Simulation summary

According to DFT-r2SCAN, a 2D sheet of SnPbBr₆ [R3] (1-layer) has a calculated E_gap of 2.1 eV.
According to revTPSS, the (100) NiTiGe surface [Pnma] (12.4 Å thick layer) has a calculated E_gap of 0.0 eV.